Relaxed structures from a DFT study of Mg on Ga's site next to a vacancy of P in GaP (F-43m)

They can include metastable forms and reference structures, such as a clean host or a free molecule. Learned potentials proposed many of the starting structures, and made any amorphous part.

A periodic cell (Ga127MgP127), relaxed in r2SCAN:
255
Lattice="-10.9039 10.9039 10.9039 10.9039 -10.9039 10.9039 10.9039 10.9039 -10.9039" pbc="T T T"
Ga 10.902 8.179 -8.175
Ga 8.178 10.902 -8.175
P 6.815 6.816 -6.814
P 12.254 6.817 -6.8
P 9.542 9.543 -6.812
P 6.817 12.254 -6.8
Ga 8.18 8.18 -5.45
Ga 10.884 5.451 -5.43
Ga 5.451 10.884 -5.43
P 6.802 4.115 -4.065
P 12.261 4.097 -4.081
P 4.114 6.802 -4.065
P 9.517 6.834 -4.053
P 6.833 9.517 -4.053
P 4.097 12.261 -4.081
Ga 16.354 2.729 -2.725
Ga 10.881 2.751 -2.726
Ga 8.11 5.506 -2.684
Ga 13.625 5.462 -2.715
Ga 5.506 8.11 -2.684
Ga 10.912 8.217 -2.723
Ga 2.75 10.881 -2.726
Ga 8.217 10.913 -2.723
Ga 5.462 13.625 -2.715
Ga 2.728 16.355 -2.725
P 1.37 1.371 -1.366
P 6.815 1.362 -1.362
P 12.251 1.379 -1.361
P 17.718 1.363 -1.364
P 4.103 4.103 -1.38
P 14.992 4.09 -1.362
P 1.362 6.815 -1.362
P 12.256 6.817 -1.361
P 9.521 9.522 -1.393
P 1.379 12.252 -1.361
P 6.816 12.256 -1.361
P 4.089 14.992 -1.362
P 1.362 17.719 -1.364
P 9.511 4.132 -1.347
P 4.132 9.511 -1.347
Mg 7.94 7.94 -0.246
Ga 0.003 0.004 0.001
Ga 10.902 0.003 0.002
Ga 2.732 2.732 0.007
Ga 8.18 2.727 -0.002
Ga 13.638 2.72 0.004
Ga 19.079 2.725 0.001
Ga 5.453 5.453 -0.019
Ga 10.911 5.455 0.039
Ga 16.352 5.451 0.005
Ga 2.727 8.181 -0.002
Ga 13.62 8.177 -0.001
Ga 0.002 10.903 0.002
Ga 5.455 10.911 0.039
Ga 10.87 10.87 -0.025
Ga 2.72 13.638 0.004
Ga 8.176 13.621 -0.001
Ga 5.451 16.353 0.005
Ga 2.725 19.079 0.001
P 6.836 4.119 1.347
P 4.118 6.837 1.347
P 9.517 6.786 1.34
P 6.786 9.517 1.34
P 1.364 -1.362 1.364
P 6.817 -1.364 1.362
P 12.268 -1.362 1.365
P 17.721 -1.364 1.363
P -1.362 1.364 1.364
P 4.094 1.366 1.358
P 9.542 1.368 1.364
P 14.998 1.355 1.366
P 1.366 4.095 1.358
P 12.282 4.073 1.366
P 17.717 4.084 1.368
P -1.364 6.818 1.362
P 14.989 6.815 1.364
P 1.367 9.542 1.364
P 12.25 9.534 1.356
P -1.363 12.268 1.365
P 4.073 12.282 1.366
P 9.533 12.25 1.356
P 1.354 14.999 1.366
P 6.814 14.99 1.364
P -1.365 17.721 1.363
P 4.084 17.717 1.368
Ga 10.909 -2.726 2.732
Ga 2.728 0.002 2.725
Ga 8.179 0.002 2.725
Ga 13.632 -0.003 2.73
Ga 0.001 2.728 2.725
Ga 5.448 2.742 2.712
Ga 10.909 2.726 2.732
Ga 16.355 2.717 2.735
Ga 2.742 5.449 2.712
Ga 8.218 5.458 2.738
Ga 13.628 5.451 2.73
Ga 0.002 8.18 2.725
Ga 5.458 8.219 2.738
Ga 10.868 8.153 2.691
Ga -2.727 10.91 2.732
Ga 2.726 10.91 2.732
Ga 8.152 10.869 2.691
Ga -0.003 13.633 2.73
Ga 5.45 13.628 2.73
Ga 2.717 16.356 2.735
P 6.815 -4.091 4.089
P 12.277 -4.091 4.1
P 4.095 -1.361 4.081
P 9.542 -1.363 4.091
P 14.999 -1.369 4.094
P 1.367 1.367 4.084
P 6.818 1.375 4.079
P 12.271 1.358 4.094
P -1.362 4.095 4.081
P 4.096 4.096 4.087
P 9.544 4.072 4.106
P 14.994 4.086 4.093
P -4.091 6.815 4.089
P 1.375 6.818 4.079
P 6.816 6.816 4.082
P 12.256 6.817 4.08
P -1.363 9.543 4.091
P 4.072 9.544 4.106
P 9.533 9.533 4.073
P -4.091 12.278 4.1
P 1.357 12.271 4.094
P 6.816 12.257 4.08
P -1.369 14.999 4.094
P 4.085 14.995 4.093
Ga 2.734 -2.723 5.446
Ga 5.451 0.008 5.445
Ga -2.724 2.735 5.446
Ga 2.729 2.729 5.45
Ga 0.007 5.452 5.445
Ga 8.177 8.178 5.445
Ga 13.622 8.174 5.445
Ga 10.894 10.894 5.439
Ga 8.173 13.622 5.445
Ga 5.451 -5.452 5.455
Ga 8.176 -2.726 5.451
Ga 13.643 -2.722 5.465
Ga 0.005 0.005 5.452
Ga 10.907 -0.003 5.455
Ga 8.181 2.72 5.462
Ga 13.634 2.721 5.457
Ga -5.452 5.451 5.455
Ga 5.461 5.462 5.45
Ga 10.908 5.451 5.451
Ga -2.726 8.176 5.451
Ga 2.719 8.181 5.462
Ga -0.003 10.908 5.455
Ga 5.45 10.908 5.451
Ga -2.723 13.644 5.466
Ga 2.721 13.634 5.457
P 4.088 -4.089 6.816
P 9.539 -4.09 6.814
P 1.379 -1.36 6.799
P 6.814 -1.359 6.811
P 12.272 -1.369 6.822
P -1.36 1.38 6.798
P 4.091 1.366 6.813
P 9.543 1.354 6.822
P -4.089 4.089 6.816
P 1.366 4.091 6.813
P 6.815 4.089 6.816
P 12.271 4.085 6.818
P -1.359 6.814 6.811
P 4.089 6.816 6.816
P 9.541 6.815 6.813
P 14.99 6.816 6.813
P -4.091 9.539 6.814
P 1.354 9.544 6.822
P 6.814 9.542 6.813
P 12.263 9.541 6.81
P -1.37 12.272 6.822
P 4.085 12.271 6.818
P 9.54 12.263 6.81
P 6.815 14.99 6.813
Ga 8.174 -5.452 8.178
Ga 13.618 -5.451 8.173
Ga 5.448 -2.722 8.178
Ga 10.899 -2.729 8.18
Ga 2.724 0.004 8.178
Ga 8.176 -0.003 8.182
Ga 0.003 2.724 8.177
Ga 5.452 2.728 8.178
Ga 10.914 2.716 8.179
Ga -2.723 5.449 8.178
Ga 2.728 5.452 8.178
Ga 8.182 5.451 8.176
Ga -5.453 8.174 8.178
Ga -0.003 8.176 8.182
Ga 5.45 8.182 8.176
Ga 10.904 8.177 8.175
Ga -2.729 10.9 8.18
Ga 2.716 10.914 8.179
Ga 8.177 10.904 8.175
Ga -5.452 13.619 8.173
P 9.539 -6.816 9.54
P 6.812 -4.088 9.543
P 4.086 -1.363 9.542
P 9.54 -1.364 9.544
P 1.354 1.354 9.543
P 6.813 1.362 9.542
P -1.363 4.086 9.541
P 4.086 4.086 9.542
P 9.546 4.083 9.54
P -4.088 6.813 9.543
P 1.362 6.814 9.542
P 6.815 6.816 9.54
P -6.816 9.539 9.54
P -1.365 9.54 9.544
P 4.083 9.546 9.54
P 9.544 9.544 9.54
Ga 10.899 -5.45 10.901
Ga 8.174 -2.723 10.907
Ga 5.448 0 10.904
Ga 2.719 2.719 10.9
Ga 8.178 2.725 10.903
Ga -0.001 5.448 10.904
Ga 5.451 5.451 10.901
Ga 10.901 5.455 10.903
Ga -2.724 8.175 10.907
Ga 2.725 8.178 10.903
Ga 8.179 8.18 10.902
Ga -5.451 10.899 10.901
Ga 5.454 10.901 10.903
P 6.813 -1.358 12.272
P 4.083 1.359 12.267
P 1.359 4.083 12.267
P 6.813 4.088 12.266
P -1.359 6.813 12.272
P 4.087 6.814 12.266
Ga 8.176 -5.449 13.627
Ga 5.448 -2.726 13.63
Ga 2.712 -0.01 13.621
Ga -0.01 2.712 13.621
Ga 5.448 2.723 13.627
Ga -2.727 5.448 13.63
Ga 2.723 5.449 13.627
Ga 8.174 5.454 13.627
Ga -5.449 8.176 13.627
Ga 5.454 8.174 13.627
P 4.083 -1.363 14.99
P 1.358 1.358 14.989
P -1.363 4.083 14.99
P 4.085 4.086 14.991
Ga 5.448 5.449 16.346
Ga 5.449 -0.004 16.353
Ga 2.72 2.721 16.35
Ga -0.004 5.449 16.353
P 4.086 1.361 17.716
P 1.361 4.086 17.716
Ga 2.723 -0.004 19.079
Ga -0.004 2.724 19.079

A periodic cell (Ga127MgP127), relaxed in HSE06:
255
Lattice="-10.9302 10.9302 10.9302 10.9302 -10.9302 10.9302 10.9302 10.9302 -10.9302" pbc="T T T"
Ga 10.928 10.928 -10.93
Ga 10.931 8.197 -8.199
P 6.833 6.833 -6.83
P 12.285 6.833 -6.821
P 9.57 9.57 -6.839
P 6.832 12.285 -6.821
Ga 16.393 5.465 -5.464
Ga 8.208 8.208 -5.473
Ga 5.464 16.394 -5.464
Ga 10.908 5.47 -5.445
Ga 5.469 10.908 -5.445
P 6.821 4.141 -4.07
P 12.287 4.11 -4.092
P 4.14 6.822 -4.071
P 9.542 6.856 -4.074
P 6.856 9.543 -4.074
P 4.11 12.287 -4.092
Ga 16.393 2.737 -2.732
Ga 10.888 2.779 -2.729
Ga 13.655 5.476 -2.723
Ga 8.066 5.615 -2.679
Ga 5.613 8.067 -2.68
Ga 10.94 8.237 -2.74
Ga 2.779 10.888 -2.729
Ga 8.237 10.941 -2.74
Ga 5.476 13.655 -2.723
Ga 2.737 16.393 -2.732
P 12.27 1.395 -1.368
P 17.76 1.367 -1.368
P 4.088 4.088 -1.393
P 15.027 4.101 -1.366
P 9.499 4.18 -1.369
P 12.282 6.834 -1.366
P 4.18 9.5 -1.368
P 9.563 9.563 -1.409
P 1.394 12.271 -1.368
P 6.834 12.282 -1.366
P 4.101 15.027 -1.366
P 1.367 17.761 -1.368
Mg 8.004 8.004 -0.243
Ga 10.929 0.006 0
Ga 2.718 2.719 0.011
Ga 8.206 2.738 -0.021
Ga 13.667 2.728 0.001
Ga 19.124 2.734 -0.001
Ga 10.927 5.467 0.031
Ga 16.391 5.465 0.003
Ga 2.738 8.206 -0.02
Ga 13.651 8.195 -0.002
Ga 0.006 10.929 0
Ga 5.467 10.927 0.031
Ga 10.905 10.905 -0.025
Ga 2.728 13.667 0.001
Ga 8.195 13.652 -0.002
Ga 5.464 16.391 0.003
Ga 2.733 19.125 -0.001
Ga 5.324 5.324 0.133
P 9.538 6.804 1.344
P 6.803 9.539 1.344
P 6.835 -1.367 1.365
P 12.297 -1.363 1.367
P 4.102 1.365 1.364
P 9.563 1.377 1.363
P 15.032 1.36 1.367
P 1.364 4.103 1.364
P 6.863 4.102 1.379
P 12.307 4.087 1.364
P 17.759 4.096 1.37
P 15.025 6.832 1.367
P 4.102 6.864 1.379
P 1.377 9.564 1.363
P 12.28 9.557 1.359
P -1.364 12.297 1.367
P 4.086 12.307 1.364
P 9.557 12.281 1.359
P 1.36 15.033 1.367
P 6.831 15.025 1.366
P 4.095 17.76 1.37
Ga 10.939 -2.733 2.739
Ga 2.732 -0.003 2.733
Ga 8.202 0.002 2.728
Ga 13.667 -0.003 2.736
Ga 19.127 0.001 2.731
Ga -0.003 2.732 2.733
Ga 5.457 2.727 2.742
Ga 10.937 2.734 2.736
Ga 16.395 2.725 2.74
Ga 2.727 5.457 2.742
Ga 13.659 5.464 2.735
Ga 0.002 8.202 2.728
Ga 10.895 8.174 2.699
Ga -2.733 10.939 2.739
Ga 2.734 10.938 2.736
Ga 8.173 10.895 2.699
Ga -0.004 13.667 2.736
Ga 5.463 13.659 2.735
Ga 2.724 16.395 2.74
Ga 8.241 5.482 2.756
Ga 5.482 8.242 2.756
P 12.312 -4.099 4.111
P 4.106 -1.367 4.091
P 9.568 -1.365 4.099
P 15.037 -1.372 4.103
P 1.37 1.371 4.093
P 6.838 1.368 4.099
P 12.301 1.362 4.102
P -1.367 4.107 4.091
P 4.103 4.103 4.103
P 9.568 4.082 4.116
P 15.029 4.095 4.101
P 1.368 6.838 4.099
P 6.832 6.833 4.101
P 12.286 6.833 4.089
P -1.365 9.568 4.099
P 4.082 9.568 4.116
P 9.557 9.557 4.084
P -4.099 12.312 4.111
P 1.361 12.301 4.102
P 6.833 12.287 4.089
P -1.372 15.037 4.103
P 4.095 15.03 4.101
Ga 2.741 -2.732 5.457
Ga 8.196 -2.732 5.462
Ga 13.687 -2.732 5.484
Ga 0.005 0.005 5.463
Ga 5.464 0.001 5.464
Ga 10.939 -0.004 5.469
Ga -2.732 2.741 5.457
Ga 2.732 2.733 5.468
Ga 8.204 2.726 5.478
Ga 13.669 2.725 5.47
Ga 0 5.464 5.464
Ga 5.473 5.473 5.47
Ga 10.937 5.463 5.466
Ga -2.732 8.197 5.462
Ga 2.726 8.204 5.479
Ga 8.2 8.2 5.464
Ga 13.656 8.194 5.457
Ga -0.005 10.939 5.469
Ga 5.463 10.938 5.466
Ga 10.921 10.922 5.452
Ga -2.732 13.687 5.484
Ga 2.724 13.669 5.47
Ga 8.193 13.656 5.457
P 4.098 -4.1 6.831
P 9.563 -4.099 6.829
P 1.386 -1.361 6.811
P 6.831 -1.366 6.831
P 12.308 -1.375 6.838
P -1.362 1.386 6.811
P 4.102 1.369 6.831
P 9.57 1.356 6.839
P -4.1 4.098 6.831
P 1.368 4.102 6.831
P 6.834 4.098 6.835
P 12.303 4.093 6.834
P -1.367 6.832 6.831
P 4.098 6.834 6.835
P 9.567 6.83 6.831
P -4.1 9.564 6.829
P 1.355 9.57 6.839
P 6.83 9.567 6.831
P -1.375 12.308 6.838
P 4.093 12.303 6.834
Ga 8.193 -5.464 8.195
Ga 13.651 -5.451 8.185
Ga 5.461 -2.732 8.198
Ga 10.927 -2.733 8.196
Ga 2.731 0.003 8.197
Ga 8.197 -0.004 8.201
Ga 0.003 2.732 8.197
Ga 5.466 2.734 8.2
Ga 10.948 2.716 8.2
Ga -2.732 5.461 8.198
Ga 2.733 5.466 8.2
Ga 8.205 5.463 8.198
Ga -5.464 8.194 8.195
Ga -0.004 8.197 8.201
Ga 5.463 8.205 8.198
Ga 10.932 8.197 8.195
Ga -2.733 10.927 8.196
Ga 2.716 10.948 8.2
Ga 8.197 10.932 8.195
Ga -5.451 13.652 8.185
P 9.562 -6.831 9.561
P 6.829 -4.098 9.566
P 12.294 -4.098 9.564
P 4.095 -1.368 9.564
P 9.565 -1.367 9.567
P 1.362 1.363 9.565
P 6.831 1.365 9.565
P -1.368 4.096 9.564
P 4.098 4.098 9.565
P 9.573 4.089 9.562
P -4.098 6.83 9.566
P 1.364 6.831 9.565
P 6.832 6.832 9.562
P -6.831 9.562 9.561
P -1.368 9.565 9.567
P 4.089 9.574 9.562
P 9.565 9.565 9.561
P -4.099 12.294 9.564
Ga 10.924 -5.463 10.928
Ga 8.194 -2.729 10.932
Ga 5.461 -0.002 10.929
Ga 2.728 2.728 10.926
Ga 8.2 2.731 10.928
Ga -0.002 5.461 10.929
Ga 5.465 5.465 10.927
Ga 10.928 5.466 10.929
Ga -2.729 8.194 10.932
Ga 2.731 8.2 10.928
Ga 8.198 8.198 10.928
Ga -5.463 10.924 10.928
Ga 5.466 10.929 10.929
P 9.563 -9.562 12.294
P 9.563 -4.095 12.295
P 6.83 -1.361 12.302
P 4.094 1.362 12.295
P 1.362 4.094 12.295
P 6.831 4.098 12.294
P -1.361 6.831 12.302
P 4.097 6.832 12.294
P 9.563 6.832 12.294
P -9.562 9.564 12.294
P 6.832 9.563 12.294
Ga 8.195 -5.461 13.659
Ga 5.461 -2.732 13.662
Ga 2.719 -0.01 13.653
Ga -0.01 2.719 13.653
Ga 5.463 2.729 13.657
Ga -2.733 5.461 13.662
Ga 2.729 5.463 13.657
Ga 8.193 5.468 13.66
Ga -5.461 8.195 13.659
Ga 5.468 8.194 13.66
P 6.829 -4.098 15.028
P 4.094 -1.365 15.026
P 1.362 1.362 15.024
P -1.365 4.094 15.026
P 4.094 4.095 15.02
P -4.098 6.829 15.028
Ga 5.464 -0.001 16.391
Ga 2.729 2.729 16.386
Ga -0.002 5.464 16.391
Ga 5.458 5.458 16.382
P 4.096 -4.098 17.758
P 1.364 -1.366 17.756
P -1.366 1.364 17.756
P 4.097 1.368 17.758
P -4.098 4.097 17.758
P 1.368 4.098 17.758
Ga 2.733 -0.004 19.123
Ga -0.005 2.733 19.123
P 1.365 1.365 20.488

A periodic cell (Ga127MgP127, charge -1, net moment 1 μB), relaxed in HSE06:
255
Lattice="-10.9302 10.9302 10.9302 10.9302 -10.9302 10.9302 10.9302 10.9302 -10.9302" pbc="T T T"
Mg 11.161 10.633 -10.633
P 9.574 12.257 -9.53
Ga 10.923 8.312 -8.312
P 12.258 6.888 -6.888
P 9.529 9.562 -6.834
Ga 10.928 5.498 -5.498
Ga 8.183 8.2 -5.466
Ga 13.65 8.191 -5.495
Ga 10.931 10.917 -5.513
Ga 8.192 13.665 -5.467
P 6.837 4.106 -4.106
P 12.294 4.118 -4.118
P 9.561 6.838 -4.105
P 6.816 9.568 -4.093
P 12.293 9.562 -4.118
P 4.085 12.309 -4.081
Ga 5.472 2.74 -2.74
Ga 10.937 2.745 -2.745
Ga 16.407 2.722 -2.722
Ga 2.733 5.459 -2.732
Ga 8.202 5.471 -2.738
Ga 13.666 5.468 -2.741
Ga 5.458 8.2 -2.727
Ga 10.931 8.203 -2.743
Ga 2.725 10.936 -2.721
Ga 8.199 10.935 -2.745
Ga 5.456 13.68 -2.723
Ga 2.72 16.48 -2.652
P 6.862 1.383 -1.383
P 12.299 1.373 -1.373
P 17.77 1.357 -1.357
P 4.117 4.112 -1.371
P 9.574 4.109 -1.371
P 15.031 4.1 -1.371
P 1.366 6.824 -1.36
P 6.837 6.838 -1.367
P 12.3 6.837 -1.373
P 4.093 9.566 -1.359
P 9.563 9.568 -1.372
P 1.362 12.306 -1.359
P 6.831 12.303 -1.37
P 4.091 15.051 -1.351
P 1.385 1.313 -1.313
P 1.389 17.898 -1.242
Ga 5.499 0.025 -0.024
Ga 10.937 0.003 -0.003
Ga 16.399 -0.005 0.005
Ga 2.74 2.724 -0.04
Ga 8.213 2.742 -0.003
Ga 13.665 2.737 -0.001
Ga 19.16 2.686 0.033
Ga 0.003 5.444 0.007
Ga 5.474 5.47 -0.002
Ga 10.936 5.473 -0.002
Ga 2.73 8.193 0.004
Ga 8.2 8.203 -0.002
Ga 5.466 10.934 0
Ga 10.926 10.932 -0.002
Ga 2.727 13.676 0.01
Ga 0.001 16.443 0.013
P 4.113 1.361 1.331
P 6.839 -1.364 1.364
P 12.3 -1.366 1.366
P 17.761 -1.368 1.368
P 9.572 1.368 1.366
P 15.026 1.37 1.367
P 1.368 4.073 1.363
P 6.836 4.097 1.363
P 12.299 4.105 1.367
P 17.766 4.086 1.365
P 4.1 6.828 1.368
P 9.565 6.834 1.366
P 1.363 9.564 1.366
P 6.832 9.566 1.368
P 12.293 9.564 1.366
P 4.101 12.303 1.367
P 1.363 15.048 1.368
Ga 2.726 -0.214 2.468
Ga 5.493 -2.747 2.747
Ga 10.936 -2.736 2.736
Ga 16.393 -2.726 2.725
Ga 8.206 -0.004 2.729
Ga 13.662 0.01 2.739
Ga 19.108 0.029 2.748
Ga -0.022 2.7 2.727
Ga 5.463 2.718 2.721
Ga 10.935 2.736 2.734
Ga 16.388 2.741 2.739
Ga 2.723 5.448 2.718
Ga -2.733 5.452 2.735
Ga 8.199 5.464 2.734
Ga 13.66 5.475 2.738
Ga -0.003 8.191 2.73
Ga 5.465 8.195 2.734
Ga 10.927 8.201 2.739
Ga 2.735 10.932 2.73
Ga 8.197 10.932 2.739
Ga 0.001 13.674 2.727
Ga 5.465 13.672 2.737
Ga 2.719 16.425 2.739
P 4.079 -1.385 4.05
P 1.39 1.241 3.961
P 6.854 -4.109 4.109
P 12.295 -4.106 4.106
P 17.749 -4.098 4.098
P 9.572 -1.366 4.103
P 15.023 -1.364 4.102
P 6.834 1.361 4.091
P 12.3 1.383 4.116
P 17.731 1.374 4.119
P -1.36 4.095 4.105
P 4.094 4.081 4.083
P 9.567 4.098 4.1
P 15.022 4.111 4.108
P -4.099 6.828 4.102
P 1.365 6.824 4.092
P 6.831 6.828 4.102
P 12.295 6.838 4.106
P -1.365 9.564 4.096
P 4.101 9.565 4.099
P 9.562 9.565 4.106
P -4.094 12.298 4.092
P 1.37 12.303 4.093
P 6.832 12.301 4.104
P -1.37 15.036 4.092
P 4.094 15.045 4.094
Ga 5.445 -0.008 5.43
Ga 2.72 2.652 5.38
Ga 5.472 -5.469 5.469
Ga 10.937 -5.481 5.481
Ga 16.39 -5.463 5.463
Ga 8.211 -2.737 5.473
Ga 13.661 -2.732 5.467
Ga 10.934 0.006 5.471
Ga 16.376 0.009 5.479
Ga 8.196 2.729 5.462
Ga 13.656 2.765 5.496
Ga -5.473 5.474 5.479
Ga -0.001 5.458 5.463
Ga 5.457 5.451 5.456
Ga 10.929 5.467 5.472
Ga -2.732 8.197 5.466
Ga 2.73 8.193 5.455
Ga 8.198 8.196 5.478
Ga -5.456 10.932 5.46
Ga 0.006 10.932 5.457
Ga 5.471 10.927 5.472
Ga 10.933 10.924 5.485
Ga 8.21 13.649 5.486
Ga -2.728 13.668 5.459
Ga 2.736 13.671 5.462
P 6.835 -6.837 6.837
P 4.094 -4.094 6.816
P 9.569 -4.108 6.842
P 15.025 -4.098 6.834
P 6.822 -1.367 6.813
P 12.295 -1.365 6.838
P -1.358 1.359 6.808
P 4.091 1.351 6.809
P 9.567 1.374 6.836
P -4.102 4.104 6.837
P 1.371 4.052 6.783
P 6.829 4.093 6.826
P -6.837 6.847 6.849
P -1.363 6.83 6.832
P 4.091 6.822 6.819
P 9.571 6.825 6.835
P -4.094 9.567 6.833
P 1.369 9.563 6.825
P 6.836 9.565 6.844
P -6.813 12.301 6.818
P -1.356 12.301 6.822
P 4.101 12.301 6.83
P 12.292 -6.853 6.853
P 12.302 4.148 6.878
P 9.57 12.283 6.858
Ga 8.21 -5.486 8.212
Ga 5.465 -2.737 8.189
Ga 10.933 -2.738 8.205
Ga 2.727 -0.01 8.184
Ga 8.191 0 8.189
Ga -0.002 2.724 8.179
Ga 5.456 2.723 8.181
Ga 10.928 2.751 8.207
Ga 2.726 5.434 8.166
Ga -2.734 5.468 8.201
Ga 8.192 5.467 8.196
Ga -5.467 8.209 8.212
Ga 0.004 8.196 8.194
Ga 5.457 8.191 8.189
Ga 10.907 8.204 8.229
Ga -2.717 10.933 8.188
Ga 2.735 10.932 8.193
Ga 8.229 10.897 8.244
Ga -8.19 10.971 8.206
Ga 10.962 -8.253 8.253
P 1.37 6.815 9.547
P 9.57 -6.858 9.578
P 6.832 -4.104 9.559
P 4.101 -1.367 9.557
P 9.559 -1.367 9.56
P 1.362 1.359 9.554
P 6.831 1.37 9.557
P -1.363 4.095 9.556
P 4.085 4.081 9.552
P 9.572 4.122 9.572
P -4.096 6.84 9.569
P 6.801 6.811 9.557
P 9.574 9.53 9.604
P -6.817 9.6 9.568
P -1.358 9.564 9.562
P 4.096 9.563 9.56
Ga 5.471 -5.472 10.933
Ga 2.735 -2.73 10.928
Ga 8.197 -2.739 10.929
Ga 5.466 0 10.926
Ga 10.926 0.002 10.929
Ga -2.739 2.742 10.93
Ga 2.725 2.721 10.925
Ga 8.199 2.745 10.926
Ga -5.485 5.5 10.938
Ga 0.003 5.46 10.925
Ga 5.446 5.451 10.922
Ga -2.725 8.202 10.934
Ga 2.732 8.191 10.921
Ga 8.178 8.182 10.901
Ga -8.202 8.459 11.14
P 4.101 -4.099 12.295
P 9.562 -4.107 12.295
P 6.832 -1.368 12.294
P -1.371 1.37 12.297
P 4.093 1.359 12.294
P 9.563 1.372 12.292
P -4.108 4.117 12.297
P 1.365 4.092 12.295
P 6.816 4.093 12.292
P -1.358 6.828 12.296
P 4.092 6.828 12.294
P 9.529 6.834 12.298
P -6.851 6.881 12.316
Ga 5.465 -2.734 13.665
Ga 2.73 -0.004 13.667
Ga 8.2 0.002 13.657
Ga 0.003 2.725 13.668
Ga 5.458 2.727 13.66
Ga -2.72 5.457 13.668
Ga 2.73 5.463 13.662
Ga 8.183 5.466 13.66
P 4.1 -1.368 15.033
P 1.366 1.36 15.036
P -1.361 4.088 15.039
P 4.094 4.097 15.028
Ga 2.723 -2.718 16.412
Ga 2.733 2.732 16.401
P 1.368 -1.363 17.787
